First-principles data

Q: What does HSE06@PBE give for the (110) surface of thortveitite-type Cd2As2O7 [C2/m] (10.9 Å film)?
A: The calculated band gap E$_g$ is 3.64 eV.

Q: What does GW (G0W0 from PBE) give for Mg$_2$SnGeO$_6$ [R3]?
A: The calculated band gap E$_g$ is 4.43 eV.

Q: What does HSE06 give for 4H-germanium [P6$_3$/mmc]?
A: The calculated band gap E$_g$ is 0.63 eV.

Task: estimate the PBE0@PBE result for the (100) surface of Li$_3$GaAl$_2$O$_6$ [C2/m] (4.3 Å film).
Answer: calculated band gap E$_g$ 4.66 eV